{"compound": "monoclinic C1 Ti1 Zr1", "space_group": "C2/m", "method": "r²SCAN", "net magnetization [μB/atom]": 0.00}
{"compound": "orthorhombic Ge2 S1 Se1", "space_group": "Pmc21", "method": "r²SCAN+rVV10", "net magnetization [μB/atom]": 0.00}
{"compound": "triclinic Ag1 Ga1 S5 Zn3", "space_group": "P1", "method": "r²SCAN+rVV10", "net magnetization [μB/atom]": 0.00}
{"compound": "KFeAlH6", "space_group": "P312", "method": "r²SCAN", "net magnetization [μB/atom]": 0.00}
{"compound": "tetragonal Br4 Te1 Tl2", "space_group": "I4/mmm", "method": "r²SCAN+rVV10", "net magnetization [μB/atom]": 0.00}
{"compound": "orthorhombic B6 Nb2 Ta3", "space_group": "Cmmm", "method": "r²SCAN", "net magnetization [μB/atom]": 0.00}
{"compound": "tetragonal Ca5 O1 Sb3", "space_group": "I4/mcm", "method": "r²SCAN", "net magnetization [μB/atom]": 0.00}
{"compound": "tetragonal Ge1 Hf1 V1", "space_group": "I4/mmm", "method": "r²SCAN", "net magnetization [μB/atom]": 0.00}
{"compound": "SrCoRuO5", "space_group": "P21/c", "method": "r²SCAN", "net magnetization [μB/atom]": 0.00}
{"compound": "hexagonal Hf1 N6 Zr5", "space_group": "P63/mcm", "method": "r²SCAN", "net magnetization [μB/atom]": 0.00}
{"compound": "hexagonal Mn1 Ru3", "space_group": "P63/mmc", "method": "r²SCAN", "net magnetization [μB/atom]": 0.29}
{"compound": "Zr6ZnO", "space_group": "P-1", "method": "r²SCAN", "net magnetization [μB/atom]": 0.00}
{"compound": "orthorhombic Ce2 In1 Ru2", "space_group": "Cmmm", "method": "r²SCAN", "net magnetization [μB/atom]": 0.00}
{"compound": "tetragonal Mg2 O4 Ru1", "space_group": "P4122", "method": "r²SCAN", "net magnetization [μB/atom]": 0.00}
{"compound": "monoclinic S3 Zr1", "space_group": "P21/m", "method": "rev-vdW-DF2", "net magnetization [μB/atom]": 0.00}
{"compound": "triclinic O4 Ti1 V1", "space_group": "P-1", "method": "r²SCAN+U", "net magnetization [μB/atom]": 0.17}
{"compound": "monoclinic Cs1 Cu1 Gd2 Te4", "space_group": "C2/m", "method": "r²SCAN", "remark": "the magnetic order is undecided", "net magnetization [μB/atom]": 0.29}
{"compound": "LiCa4B3N6", "space_group": "Im-3m", "method": "r²SCAN", "net magnetization [μB/atom]": 0.00}
{"compound": "Sr2WO5", "space_group": "C2/m", "method": "HSE06", "net magnetization [μB/atom]": 0.00}
{"compound": "triclinic Cu3 Nb2 O8", "space_group": "P-1", "method": "r²SCAN+U", "net magnetization [μB/atom]": 0.00}
{"compound": "CrVW2O8", "space_group": "C2/m", "method": "r²SCAN+U", "net magnetization [μB/atom]": 0.58}
{"compound": "orthorhombic Ca1 Mg1 P2 Sr1", "space_group": "Cmc21", "method": "r²SCAN", "net magnetization [μB/atom]": 0.00}
{"compound": "monoclinic C5 Hf6 O1", "space_group": "C2/m", "method": "r²SCAN", "net magnetization [μB/atom]": 0.00}
{"compound": "Li2MnSiO4", "space_group": "Pmn21", "method": "r²SCAN+U", "net magnetization [μB/atom]": 0.00}
{"compound": "Ti5Si3C", "space_group": "P63/mcm", "method": "r²SCAN", "net magnetization [μB/atom]": 0.00}
{"compound": "orthorhombic Pt4 Si1", "space_group": "Pbcm", "method": "r²SCAN", "net magnetization [μB/atom]": 0.00}
{"compound": "monoclinic Ag1 Cu1 Fe1 O4", "space_group": "C2/m", "method": "r²SCAN+U", "net magnetization [μB/atom]": 0.00}
{"compound": "orthorhombic O15 Pb5 Ti3 Zr2", "space_group": "Pmm2", "method": "GGA-PBEsol", "net magnetization [μB/atom]": 0.00}
{"compound": "orthorhombic Hf1 Mo6 Ta5", "space_group": "Immm", "method": "r²SCAN", "net magnetization [μB/atom]": 0.00}
{"compound": "MgTiF6", "space_group": "R-3", "method": "SCAN", "net magnetization [μB/atom]": 0.00}
{"compound": "monoclinic I1 Sb1", "space_group": "C2/m", "method": "r²SCAN+rVV10", "net magnetization [μB/atom]": 0.00}
{"compound": "cubic In4 Ni4 Sr3", "space_group": "I-43m", "method": "LDA", "net magnetization [μB/atom]": 0.00}